PBEsol on HSE06 geometries run on 4H-SiC, interstitial Fe atom, 4H polytype, charge 0, spin 1, about C3v symmetry, nucleus: Si with 4 C at 1.81 to 1.89 Å, 3.86 Å from the atom with the most spin, mean of 3 alike (remark: the isotropic part lacks core polarization) finished: A_iso(²⁹Si) = -10.9 MHz, silicon-29 dipolar hyperfine coupling constant (A∥ − A_iso)/2 = -1.33 MHz
r2SCAN run on amorphous InGaZnO4 (cooled at 3 K/ps), O atom (bonded to 2 In and 1 Ga; 3.94 Å from the defect) at interstitial H (charge -1; as H on metal; nearest metals Zn at 1.8 Å, Zn at 2.0 Å, Ga at 2.0 Å, Ga at 2.8 Å and Zn at 3.1 Å) (remark: not checked against measurements; a learned potential made the glass; usually not the lowest form at this charge; without the cell's charged background, about 0.2 eV higher per unit of positive charge; with the core hole its sign may differ) finished: initial-state oxygen 1s core-electron binding energy minus its mean value in the film without defects = -0.15 eV, change in the atom's initial-state O 1s binding energy on introducing the defect = -0.01 eV